Formula & System & Method & Remark & Result \\
\hline
reaction AlH(Me-amd)* → Al(Me-amd)* + H* on Al/Cu-terminated η2-CuAl(001) (axes b < c < a) & Me-amd: N,N'-dimethylacetamidinate & RPBE//rev-vdW-DF2 & this method puts whole depositions too far uphill & reaction energy at infinite separation of the adsorbed species 0.78 eV \\
reaction Al(EtCp)Cl2* → AlCl2* + (EtCp)* on Al-terminated Ni2Al3(10-11) & - & optB88-vdW//rev-vdW-DF2 & this method puts whole depositions too far uphill & reaction energy at infinite separation of the adsorbed species -0.30 eV \\
La$_2$Si$_2$O$_7$ (amorphous) & reaction La-O + CH3OH → La-OCH3 + H-O of one molecule with one La-O bond, single representative site, r(La–O) = 2.74 Å, 7 O on the attacked La, 4 La on the leaving O, angles to the bond 94°/105°/133° & r²SCAN on r²SCAN+rVV10 geometries & the same calculation in r2SCAN+rVV10 missed its lab check on reaction energies; a learned potential made the glass; other bonds change too; the search is unsure in glasses with a metal & ΔE$_r$ with respect to the isolated gas molecule and the empty glass host (exothermic if < 0) 1.09 eV \\
the reaction Hf(NH3)I* → Hf(NH2)I* + H* on Hf/N-terminated HfN(100) & - & r²SCAN+rVV10//rev-vdW-DF2 & this method puts whole depositions too far uphill & reaction energy at infinite separation of the adsorbed species -1.93 eV \\
HCOOH(ads) → HCOO(ads) + H(ads) on Ru(0001) at a CH$_3$ precoverage of 5.9 nm⁻² & A = 1.02 nm² & RPBE//rev-vdW-DF2 & not checked against measurements & reaction energy at infinite separation of the adsorbed species -1.13 eV \\
(110) RuAl with 1.0 Cl nm⁻² on its terrace & etch step *RuCl + *Cl → RuCl2(g) (the Ru is an adatom, and takes Cl from the terrace), cell area 1.00 nm² & rev-vdW-DF2//r²SCAN+rVV10 & not checked against measurements; its electronic state is in doubt; r2SCAN+rVV10's magnetism here may be an artefact & ΔE$_r$ for forming the adsorbed products, before they desorb 0.30 eV \\
the reaction CHCHCH* → CHCHC* + H* on Al/Cu-terminated θ-CuAl2(101) & - & optB88-vdW//rev-vdW-DF2 & not checked against measurements; the surface itself rearranges & reaction energy at infinite separation of the adsorbed species 0.21 eV \\
amorphous hydrogenated silicon carbonitride (a-SiCN:H) containing 21 at.% hydrogen (Si$_{46}$N$_{32}$C$_{26}$H$_{28}$ model) & reaction Si-C + HCl → Si-Cl + H-C of one molecule with one Si-C bond, minimum from a search over such bonds & r²SCAN+rVV10 & this method missed its lab check on reaction energies; the glass is a bond-switching model; this glass's gap and easiest reactions may be those of defects; may be too high, as the bonds picked for it gave no value & ΔE$_r$ with respect to the isolated gas molecule and the empty glass host (exothermic if < 0) -1.29 eV \\
GaAs(110) surface without adsorbates & reaction Ga(CH3)3(g) → Ga(CH3)2* + CH3* (dissociative adsorption; Ga(CH3)2 goes to the As atom and CH3 to the In atom) at two bonded surface atoms (bare In and bare As), surface supercell of 1.35 nm² & HSE06-D3(BJ)//r²SCAN+rVV10 & not checked against measurements & E$_{rxn}$ (product vs. separated reactants) -1.38 eV \\
reaction AlBr* + H* → Al* + HBr* on Al-terminated D023-ZrAl3(110) & - & optB88-vdW//rev-vdW-DF2 & this method puts whole depositions too far uphill & reaction energy at infinite separation of the adsorbed species 1.57 eV \\
Si$_{0.5}$Ge$_{0.5}$(100)-(2×1), with one Cl on each dimer atom & etch step (*Ge)(*Si)SiCl2 + Cl(g) → (*Ge)SiCl3 + *Si• (Cl• breaking the Si-Si back bond; once the site has reacted with 1 Cl2), cell area 1.22 nm² & rev-vdW-DF2//r²SCAN+rVV10 & not checked against measurements; includes the strain of a crowded layer; one random arrangement of the alloy; the path was followed in a higher electronic state; without the halogen atom's spin-orbit coupling & product energy with respect to the separated reactants -2.37 eV \\
CH$_3$CHCH$_3$* dissociation to CH$_3$CHCH$_2$* + H* on the TiN(100) surface exposing both N and Ti & - & RPBE//rev-vdW-DF2 & not checked against measurements & reaction energy at infinite separation of the adsorbed species 0.76 eV \\
reaction AlH(CH3)2* → AlH(CH3)* + CH3* on Al-terminated γ-TiAl(110) precovered with 17.5 F per nm² & A = 1.37 nm² & r²SCAN+rVV10//rev-vdW-DF2 & this method puts whole depositions too far uphill; the surface itself rearranges; an adsorbed state may be short-lived; it may split as it lands; the layer rearranges into a lower form than its reference; the layer has a lower arrangement that the search missed; the search may have missed a lower arrangement of the layer; may include a further rebuilding of the surface; the slab's lower magnetic state isn't used & reaction energy at infinite separation of the adsorbed species -0.57 eV \\
the reaction ZrCpCl3* + SiH3* → ZrCpCl2* + SiH3Cl* on Si-terminated ZrSi2(021) (axes c < a < b) & - & optB88-vdW//rev-vdW-DF2 & this method puts whole depositions too far uphill & reaction energy at infinite separation of the adsorbed species 0.56 eV \\
SiClI$_3$* dissociation to SiI$_3$* + Cl* on the CoSi$_2$(110) surface exposing both Co and Si & - & optB88-vdW//rev-vdW-DF2 & not checked against measurements & reaction energy at infinite separation of the adsorbed species -1.05 eV \\
surface reaction CH$_3$NC(CH$_3$)NCH$_2$(a) → CH$_3$NC(CH$_3$)N(a) + CH$_2$(a) on (Sc,Si)-terminated ScSi(010) in the c < a < b axis convention & - & optB88-vdW//rev-vdW-DF2 & not checked against measurements & reaction energy at infinite separation of the adsorbed species -0.08 eV \\